DFT results

At the r2SCAN level, ScTiSb in I4/mmm shows a magnetic moment of 0.00 μB per atom.

According to r2SCAN, CsSmO2 in P63/mmc has an electron effective mass of 0.50 electron masses.

According to r2SCAN+U shifted to the HSE06 gap, NaCeMo2O8 in I-4 has a refractive index at long wavelengths of 2.03, an electronic permittivity of 4.12, a refractive index at 589 nm of 2.08, a birefringence at long wavelengths of 0.047, a birefringence at 589 nm of 0.048 and a Abbe number of 25.

According to r2SCAN, HfWGa in Pmmn has a field gradient Vzz (Ga) of 4.42 ×10²¹ V/m², a field gradient's asymmetry (Ga) of 0.74, a quadrupole coupling size (Ga) of 18.3 MHz and a highest NQR line (Ga) of 9.94 MHz.